DFT results

Zr3O (P6322), (11-20) surface, 11.2 Å film
functional: PBEsol
γ_surf: 2.31 J/m²

Pd6Ge2Sb (P-62m), (10-10) surface, 18.5 Å film
functional: optB88-vdW
remark: doubtful: it includes the strain energy of another functional's geometry
γ_surf: 1.42 J/m²

CaCu4Ni2 (I4/mmm), (101)-oriented surface, film thickness 3.8 Å
functional: MACE-MPA-0 (machine-learned potential)
γ_surf: 1.38 J/m²

Ca4Mg (I4/m), (100) surface, 9.6 Å film
functional: LDA
remark: doubtful: it includes the strain energy of another functional's geometry
γ_surf: 0.66 J/m²

GaO5SrW (C2/c), (010)-oriented surface, film thickness 9.1 Å
functional: HSE06
remark: doubtful: it includes the strain energy of another functional's geometry
γ_surf: 0.45 J/m²

F5K2NaOTi (I4mm), (100)-oriented surface, film thickness 5.9 Å
functional: SevenNet-l3i5 (machine-learned potential)
γ_surf: 0.38 J/m²

Ti4IrRh (P4/mmm), (101) surface, 5.8 Å film
functional: PBEsol
γ_surf: 2.57 J/m²

AgAlZr (P-6m2), (11-20)-oriented surface, film thickness 11.2 Å
functional: r2SCAN
γ_surf: 1.70 J/m²

ZrPd2Al5 (I4/mmm), (100) surface, 10.2 Å film
functional: optB88-vdW
remark: doubtful: it includes the strain energy of another functional's geometry
γ_surf: 1.68 J/m²

Au2V3 (I4/mmm), (110)-oriented surface, film thickness 4.3 Å
functional: LDA
remark: doubtful: it includes the strain energy of another functional's geometry
γ_surf: 2.25 J/m²

C6Nb2Sc3Ta (C2/m), (010)-oriented surface, film thickness 4.8 Å
functional: r2SCAN
γ_surf: 3.37 J/m²

AlAs3In2 (P-3m1), (10-10)-oriented surface, film thickness 10.2 Å
functional: HSE06
remark: doubtful: it includes the strain energy of another functional's geometry
γ_surf: 0.49 J/m²

MgSe2Sr (R-3m), (10-10)-oriented surface, film thickness 9.5 Å
functional: PBEsol
remark: doubtful: the cells may differ in a second way, such as a distortion that only some of them made, so their differences needn't come from the stated change
γ_surf: 0.77 J/m²

PtNi2Cu5 (I4/mmm), (100) surface, 9.0 Å film
functional: HISS
remark: doubtful: it includes the strain energy of another functional's geometry
γ_surf: 1.72 J/m²

CdCu2GeS3Se (Cm), (010)-oriented surface, film thickness 11.7 Å
functional: PET-OMAD-S (machine-learned potential)
γ_surf: 0.60 J/m²

Au3Co2Ti3 (P-62m), (10-10)-oriented surface, film thickness 5.9 Å
functional: HSE06
remark: doubtful: it includes the strain energy of another functional's geometry
γ_surf: 2.52 J/m²

BPtV (Cmcm), (001)-oriented surface, film thickness 4.4 Å
functional: r2SCAN+SOC
remark: doubtful: it includes the strain energy of another functional's geometry
γ_surf: 2.97 J/m²

NTi2Zn (Cmcm), (001)-oriented surface, film thickness 6.2 Å
functional: rVV10
remark: doubtful: it includes the strain energy of another functional's geometry
γ_surf: 1.81 J/m²

Ti2NbZn (I4/mmm), (100) surface, 3.9 Å film
functional: PBEsol
γ_surf: 1.95 J/m²

AlGa3N6Sc2 (C2/m), (100)-oriented surface, film thickness 4.5 Å
functional: MACE-MPA-0 (machine-learned potential)
γ_surf: 1.79 J/m²

Al3Ru2Zn (P4/mmm), (101)-oriented surface, film thickness 8.7 Å
functional: r2SCAN
γ_surf: 2.44 J/m²

As2Sc3Se (Immm), (001)-oriented surface, film thickness 11.5 Å
functional: PBEsol
γ_surf: 1.65 J/m²

Ta3W5 (P4/mmm), (110)-oriented surface, film thickness 6.8 Å
functional: PBEsol
γ_surf: 3.40 J/m²

La4O2Sn3Sr2 (I4/mmm), (101)-oriented surface, film thickness 4.8 Å
functional: PBEsol
γ_surf: 0.72 J/m²